Simulation summary

* K2CoSe2 in Ibam, at 300 K: r²SCAN+rVV10 median group velocity of heat-carrying phonons along the direction of highest thermal conductivity 1.4 km/s, median heat-carrier lifetime in the most thermally conductive direction 6.6 ps
* CrSiTe3 in R-3, #148, T = 300 K: r²SCAN+rVV10 median group velocity of heat-carrying phonons along the direction of highest thermal conductivity 1.8 km/s, median heat-carrier lifetime in the most thermally conductive direction 43 ps